Simulation summary

Calculations on a sheet of ZrAsBr (two layers, turned 180°, As over As) with PBE+D3(BJ) yield an interlayer binding energy of the bilayer of 0.312 J/m².

Calculations on a two-dimensional (2D) nanosheet of SnBiSbTe₄ (two layers, turned 180°, Te over Bi) with DFT-LDA yield an interlayer binding energy of the bilayer of 0.319 J/m².

With MACE-MPA-0+D3(BJ) (machine-learned potential), we obtain for a two-dimensional (2D) nanosheet of ZrS₂ (two layers, turned 180°, S over a deeper S) an interlayer binding energy of the bilayer of 0.390 J/m².

Calculations on a two-dimensional (2D) nanosheet of WSSe (two layers, turned 180°, Se over S) with PET-OMat-S+D3(BJ) (machine-learned potential) yield an interlayer binding energy of the bilayer of 0.401 J/m².